Calculations on a metal with a share of the trapped electrons at an O vacancy (charge 0) in amorphous InGaZnO4 of low density (4.75 g/cm³) with HSE06 ΔSCF on r²SCAN geometries (remark: not checked against measurements; a learned potential made the glass; most sites include a lasting rearrangement of the glass) yield a mean shift in Zn 2p core-electron binding energy (ΔCEBE) across 7 sites where the atom is zinc, measured from that element's average in the defect-free film of -0.07 eV, a minimum Zn 2p core-level binding-energy shift over 7 Zn sites (relative to the Zn mean in the defect-free film) of -0.84 eV, a shift in Zn 2p core-electron binding energy (ΔCEBE) from the Zn average of the film without defects, maximum of 7 zinc sites of 0.47 eV, a 1σ of the Zn 2p CLS (N = 7 sites with Zn as that atom) of 0.44 eV, a Zn 2p core-level shift (CLS) averaged over the 4 sites with 2 O as bonded neighbours and referenced to the mean Zn binding energy in the defect-free film of 0.19 eV and a Zn 2p core-level shift (CLS) averaged over the 3 sites with 3 O as bonded neighbours and referenced to the mean Zn binding energy in the defect-free film of -0.40 eV.